First-principles data

amorphous SiO2 with 4.1 OH per nm², surface O atom (bonded to Si, and to Si of the adsorbate; accepting an H bond from O; 0.4 Å below the adsorbate-free surface's top heavy atom) beside the adsorbed product of the step O-SiPh(OMe)2* + H2O → O-SiPh(OH)(OMe)* + MeOH (earlier: SiPh(OMe)3 binds at O-H and loses OMe as MeOH), coverage 0.69 per nm² by r2SCAN+rVV10 (remark: one small patch, and a learned potential made the glass; the surface is metastable, as it has a lower form; the product may have lower forms) => bond distance R(O–Si) 1.63 Å, O–Si(ads) bond length 1.65 Å, H···A hydrogen-bond length (accepted from O) 1.99 Å